First-principles data

With DFT-r2SCAN, we obtain for a (11-2)-oriented surface of monoclinic SrHfV2O8 (strontium hafnium vanadium oxide) in C2/m (O-terminated, with O beneath) a displacement of surface oxygen atoms away from the middle of the slab of -0.12 Å.

With DFT-r2SCAN, we obtain for interstitial vanadium diffusion in α-quartz silica (q = +2, unpaired electrons: 3) (remark: this method missed its lab check) an energy barrier to migration along [0 0 1] of 0.46 eV.

With DFT-r2SCAN, we obtain for a (0001)-oriented surface of trigonal BaZn3(BO3)2F2 in P-3 (F-terminated, with Ba beneath, from the bulk band edges) an ionization energy of 5.60 eV.

With r2SCAN+rVV10, we obtain for monoclinic sodium tellurate dihydrate in C2/c an E_exf per unit area of 58.6 meV/Å^2, an energy of exfoliation of 132 meV atom⁻¹ and an exfoliation energy of the unrelaxed monolayer of 79.8 meV/Å^2.

Calculations on a randomly substituted solid solution of Ag0.067Sr0.933O in Fm-3m with DFT-r2SCAN yield an average strontium–oxygen nearest-neighbour (NN) separation of 2.57 Å and an average silver–oxygen nearest-neighbour (NN) separation of 2.55 Å.

With r2SCAN+rVV10, we obtain for a (100)-oriented surface of monoclinic SnS2O6F2 in P21/c (terminated by O (out of SnO), with Sn (out of SnO) and O beneath, from the bulk band edges) a conduction band minimum below the vacuum level of 2.19 eV.

Calculations on Al migration by the interstitial mechanism in TmNiAl4 in Cmcm (path: the easiest that leads in all three directions) with r2SCAN on a learned potential's paths yield a 3D migration barrier of 2.36 eV.

Calculations on a (010)-oriented surface of monoclinic BaSi2O4(OH)2·2H2O in P21/c (terminated by H (out of OH), with O, H, O (out of OH) and H beneath) with DFT-r2SCAN yield a surface energy γ of 0.34 J m⁻².